Computed values

Calculations on Ru substituting for Co (9-fold site) in Co5Sn7 [I4mm] (1 in 15) with DFT (PBEsol) yield an average DOS within approximately ±0.4 eV of the Fermi level of 0.645 states/eV per atom.
Calculations on a neutral Va_Sr center (site 2 of 2) in Sr₃TiAl₂O₉ [P-3m1, No. 164] (cell size N_atoms = 45) with r²SCAN+rVV10 yield an average DOS within approximately ±0.4 eV of the Fermi level of 0.657 states/eV per atom.
Calculations on a Bi_Ti center (site 2 of 2) in Zr₄Ti₃N₇ [P-1, No. 2] (substitution level 1/6) with DFT (r2SCAN) yield an average DOS within approximately ±0.4 eV of the Fermi level of 0.360 states/eV per atom.
With rev-vdW-DF2, we obtain for Na substituting for Nb (site 2 of 2) in NbSe2 [P63/mmc] (1 in 12) an average DOS within approximately ±0.4 eV of the Fermi level of 0.554 states/eV per atom.
With hybrid DFT (HSE06), we obtain for V substituting for Ta (site 1 of 3) in Ta5In [C2/m] (1 in 20) an average DOS within approximately ±0.4 eV of the Fermi level of 0.604 states/eV per atom.
Calculations on TiMnTe₄ [P-3m1, No. 164] with DFT (r2SCAN) yield an average DOS within approximately ±0.4 eV of the Fermi level of 0.463 states/eV per atom, a spin polarization around the Fermi energy of 44.60 % and a maximum atom-resolved spin moment of 3.628 μB.
Calculations on FeGaGe [Fddd, No. 70] with r²SCAN+rVV10 yield an average DOS within approximately ±0.4 eV of the Fermi level of 0.416 states/eV per atom, a spin polarization around the Fermi energy of -14.94 % and a maximum atom-resolved spin moment of 1.738 μB.
Calculations on a Re_Mn center in MnAu₂Al [P4/mmm, No. 123] (substitution level 1/8) with TM (remark: not the ground state) yield an average DOS within approximately ±0.4 eV of the Fermi level of 0.510 states/eV per atom, a spin polarization around the Fermi energy of -29.47 %, a total magnetization of the cell of 26.82 μB and a maximum atom-resolved spin moment of 3.905 μB.
With DFT (PBEsol), we obtain for Mg₄YPt₂ [P4₂/mnm, No. 136] an average DOS within approximately ±0.4 eV of the Fermi level of 0.519 states/eV per atom.
Calculations on a neutral Al vacancy (site 2 of 2) in Y9Al3N2 [P-3m1] (28-atom cell) with DFT (PBEsol) yield an average DOS within approximately ±0.4 eV of the Fermi level of 0.804 states/eV per atom.
Calculations on HfZn₃Al₂Ga [C2/m, No. 12] with hybrid DFT (HSE06) yield an average DOS within approximately ±0.4 eV of the Fermi level of 0.240 states/eV per atom, a shear modulus (VRH average) of 54.50 GPa, a polycrystalline Young's modulus (Hill) of 134.1 GPa, a maximum phonon frequency at Γ (simulation cell) of 357.7 cm⁻¹, a formation energy referenced to the R-3m phases of HfZn₃Ga₃ and HfZn₃Al₃ of -4.084 meV per atom and a Poisson's ratio (Voigt–Reuss–Hill average) of 0.230.
With r²SCAN+SOC, we obtain for a Sn_Ge center (next to 3 Cu and 6 Sc) in ScCuGe [P31m, No. 157] (substitution level 1/9) an average DOS within approximately ±0.4 eV of the Fermi level of 0.201 states/eV per atom.
Calculations on an Y_La center (15-fold site) in La₄Pd₂Sn₅ [C2/m, No. 12] (substitution level 1/12) with BEEF-vdW yield an average DOS within approximately ±0.4 eV of the Fermi level of 0.566 states/eV per atom.
With DFT-LDA, we obtain for an As_Se center (site 3 of 4) in TiMo₃Se₈ [Pmm2, No. 25] (substitution level 1/16) an average DOS within approximately ±0.4 eV of the Fermi level of 0.518 states/eV per atom.
Calculations on CaLa₂Ir [R3m, No. 160] with optB88-vdW yield an average DOS within approximately ±0.4 eV of the Fermi level of 1.060 states/eV per atom.
With DFT-LDA, we obtain for a Bi_Nb center (site 3 of 3) in BaNb₇O₉ [P4/mmm, No. 123] (substitution level 1/14) an average DOS within approximately ±0.4 eV of the Fermi level of 0.305 states/eV per atom.
With r²SCAN+rVV10, we obtain for a Zn_Ti center in B11 TiAu (substitution level 1/16) an average DOS within approximately ±0.4 eV of the Fermi level of 0.606 states/eV per atom.
Calculations on a Sc_Y center (12-fold site) in Y₄CuIn [P2₁/m, No. 11] (substitution level 1/16) with HSEsol yield an average DOS within approximately ±0.4 eV of the Fermi level of 0.621 states/eV per atom.
Calculations on a neutral Ni_B center in YNi₃AlB [P6/mmm, No. 191] (cell size N_atoms = 36) with r²SCAN+rVV10 yield an average DOS within approximately ±0.4 eV of the Fermi level of 0.524 states/eV per atom.
With r²SCAN-L, we obtain for a neutral Va_Zr center (5-fold site) in Zr₅Sb₃ [P6₃/mcm, No. 193] (cell size N_atoms = 32) an average DOS within approximately ±0.4 eV of the Fermi level of 0.735 states/eV per atom.
With DFT (r2SCAN), we obtain for a Nb_Mo center (8-fold site) in V₄Mo₃Co [P4/mmm, No. 123] (substitution level 1/12) an average DOS within approximately ±0.4 eV of the Fermi level of 0.833 states/eV per atom, a spin polarization around the Fermi energy of 19.81 %, a total magnetization of the cell of 5.387 μB and a maximum atom-resolved spin moment of 1.517 μB.
Calculations on Fe substituting for Cr in HfCrN [P4/nmm] (1 in 8) with DFT (PBEsol) yield an average DOS within approximately ±0.4 eV of the Fermi level of 0.513 states/eV per atom, a spin polarization around the Fermi energy of 4.18 %, a total magnetization of the cell of 1.326 μB and a maximum atom-resolved spin moment of 0.509 μB.
Calculations on a neutral Nb_Ge center in ZrNbCGe [P-3m1, No. 164] (cell size N_atoms = 32) with DFT (PBEsol) yield an average DOS within approximately ±0.4 eV of the Fermi level of 0.437 states/eV per atom.
With DFT (PBEsol), we obtain for a neutral Pd vacancy (site 1 of 2) in PtPd3 [I4/mmm] (32-atom cell) an average DOS within approximately ±0.4 eV of the Fermi level of 1.632 states/eV per atom.
With hybrid DFT (HSE06), we obtain for a neutral Va_Ni center (12-fold site) in Ni₂Ge [P-62m, No. 189] (cell size N_atoms = 27) an average DOS within approximately ±0.4 eV of the Fermi level of 0.259 states/eV per atom.
Calculations on a neutral Va_Cu center (site 4 of 4) in Cu₈In₃Sn [Cm, No. 8] (cell size N_atoms = 36) with HSE12 yield an average DOS within approximately ±0.4 eV of the Fermi level of 0.171 states/eV per atom.
With HISS, we obtain for Fe₆Ga₂B [P-62m, No. 189] an average DOS within approximately ±0.4 eV of the Fermi level of 0.191 states/eV per atom, a spin polarization around the Fermi energy of -36.78 % and a maximum atom-resolved spin moment of 2.961 μB.
With hybrid DFT (HSE06), we obtain for a P_Te center in a sheet of GeTiTe₃ (substitution level 1/24) (remark: doubtful: the cells may be in different spin or electronic states, so their differences needn't come from the stated change) an average DOS within approximately ±0.4 eV of the Fermi level of 0.329 states/eV per atom.
Calculations on a C_N center (site 5 of 7) in Hf₃Zr₃TiN₇ [I4mm, No. 107] (14.3% C doping) with DFT (r2SCAN) yield an average DOS within approximately ±0.4 eV of the Fermi level of 0.321 states/eV per atom.
Calculations on TiMo₃S₈ [Pmm2, No. 25] with HSE03 yield an average DOS within approximately ±0.4 eV of the Fermi level of 0.211 states/eV per atom.
Calculations on CdCuSi₂P₄ [I-4, No. 82] with r²SCAN+D3(BJ) yield an average DOS within approximately ±0.4 eV of the Fermi level of 0.447 states/eV per atom and a formation energy referenced to the I-42d phases of CuSiP₂ and CdSiP₂ of 39.22 meV per atom.
Calculations on an Ir_Al center (next to 9 Al and 3 Mn) in gamma2-Mn₅Al₈ [R3m, No. 160] (substitution level 1/16) with optB88-vdW (remark: doubtful) yield an average DOS within approximately ±0.4 eV of the Fermi level of 0.628 states/eV per atom, a spin polarization around the Fermi energy of -15.43 %, a total magnetization of the cell of 12.9 μB and a maximum atom-resolved spin moment of 2.809 μB.